DFT results

AlAgCoTi (space group P4mm) was studied in SOGGA (remark: doubtful: it includes the strain energy of another functional's geometry), where its enthalpy of formation equals -0.30 eV per atom.
A neutral vacancy on the Co sublattice (V_Co) (14-fold site) in PdCo3Ti4 (space group R-3m) (32-atom cell, from the pure elements) was studied in r²SCAN (remark: doubtful), where its E_f equals 1.64 eV.
Within r²SCAN+SOC, a Cd atom occupying a Mg lattice site (Cd_Mg) in ZnPd8Mg2 (space group Cmmm) (1 in 6) is found to have a N(E) within ~0.4 eV of E_F of 0.701 states/eV per atom.
Within optB88-vdW, neutral antisite Mo on the Ti sublattice (Mo_Ti) (site 1 of 2) in MoWTi2S8 (space group Pmm2) (24-atom cell, from the pure elements) (remark: doubtful: it includes the strain energy of another functional's geometry) is found to have an E_f of 0.77 eV.
Within r²SCAN, Zn2Pd3AgSi4 (space group C2) is found to have a density of 6.776 g/cc, an average nearest-neighbor distance of 2.461 Å, a lattice parameter a of 9.095 Å, a lattice constant b of 6.942 Å, a unit cell dimension c of 5.513 Å and a conventional unit cell angle β of 109.3 degrees.
ZnIn2Se2S2 (space group Cmm2) was studied in r²SCAN, where its incompressibility equals 44 GPa.
AuBa2P (space group I4/mmm) was studied in GGA-PBEsol, where its volume per atom equals 28.9 A^3/atom.
Within GGA-PBEsol, gamma′-AlCu3 is found to have a N(E) within ~0.4 eV of E_F of 0.306 states/eV per atom.